DFT results

Crystal; Space group; Case; Functional; Remark; Result
reaction Ti(CH3)(Cp)* → Ti(CH3)* + (Cp)* on Si-terminated C49-TiSi2(021) (axes a < c < b); -; -; optB88-vdW//rev-vdW-DF2; this method puts whole depositions too far uphill; reaction energy relative to isolated adsorbed species, without coadsorbate interactions 1.06 eV
uncovered (100) face of copper; -; "N atom (in C2H6N; bonded to 2 C, and to 2 Cu of the surface) of the adsorbed product of the step SiMe3(NMe2) → SiMe3* + NMe2*, surface concentration Γ = 0.99 nm⁻²"; r2SCAN+rVV10; the product may have lower forms; "d_N-C 1.46 Å; shortest adsorbate–surface N–Cu distance 1.99 Å; d_max(N–Cu) to the surface 2.00 Å; z − z(top heavy atom of the adsorbate-free surface) 1.7 Å"
clean (0001) facet of Ru; -; "reaction TiCl4 → TiCl3* + Cl* at a full inhibitor layer of acetic acid (bound by AcOH → C2H3O2* + ½ H2; 7.6 per nm²), less one molecule per cell,, surface cell area 1.57 nm²"; rev-vdW-DF2//r2SCAN+rVV10; "not checked against measurements; from a constrained structure, not a true saddle; includes a rearrangement of the surface; the top may be a constrained point on the way into the layer"; "transition-state energy relative to the separated reactants 0.33 eV; ΔE‡ shift of the TS level by the inhibitor (inhibited − uninhibited, best site on each) 3.10 eV"
gas-phase ion-pair formation e⁻ + 1-C6H12 → CH2CHCH2CH2⁺ (rearranged) + C2H5⁻ + e⁻; -; parent molecule: 1-hexene; r2SCAN-D4//ωB97X-D3(BJ); not checked against measurements; thermochemical threshold Eth(0 K) 10.44 eV
amorphous indium gallium zinc oxide with an atomic ratio of In:Ga:Zn = 1:3:6; -; "O atom (bonded to 1 In, 1 Ga and 2 Zn; 3.13 Å from the defect) at interstitial H (charge -1; as a hydroxyl; nearest metals Zn at 2.5 Å, Zn at 2.6 Å, Zn at 2.7 Å, Ga at 2.8 Å and Ga at 2.8 Å)"; LAK on r2SCAN geometries; "such values missed their lab check; a learned potential made the glass; metals trap two of the electrons, and in HSE06 such forms are almost never as stable as charge +1"; ¹⁷O NMR quadrupolar coupling parameter C_Q 3.15 MHz
amorphous hydrogenated carbon (a-C:H) containing 36 at.% hydrogen (C96H54 model); -; one H2 molecule, bottleneck site of one cell, centred 1.43 Å from the nearest atom of the original gas-free glass, encircled by 26 C ring atoms, nearest contact hydrogen to hydrogen at 1.68 Å; PBE0-D3(BJ) on r2SCAN+rVV10 geometries; "the same calculation in r2SCAN+rVV10 missed its lab check on average over such films; the glass is a bond-switching model"; "permeation activation energy EP (maximum along the most favorable pathway through the glass, measured from the free gas) 0.69 eV; diffusion barrier (highest point on the lowest-barrier path through the glass, relative to the lowest-energy site) 0.83 eV"
the reaction SiCl2N(CH3)2* → SiClN(CH3)2* + Cl* on Si-terminated PtSi(011) (axes b < a < c); -; -; rev-vdW-DF2; not checked against measurements; reaction energy relative to isolated adsorbed species, without coadsorbate interactions -0.39 eV
Mo (molybdenum); Im-3m; stretched along [110], otherwise unconstrained; r2SCAN; -; "transverse strain ε⊥ orthogonal to [001] and the load under an applied tensile strain of 1% -0.5 %; transverse strain ε⊥ orthogonal to [001] and the load under an applied tensile strain of 2.5% -1.1 %; transverse strain ε⊥ orthogonal to [001] and the load under an applied tensile strain of 5% -2.0 %; transverse strain ε⊥ orthogonal to [001] and the load under an applied tensile strain of 7.5% -2.9 %; transverse strain ε⊥ orthogonal to [001] and the load under an applied tensile strain of 10% -3.7 %; transverse strain ε⊥ orthogonal to [001] and the load under an applied tensile strain of 12.5% -4.4 %"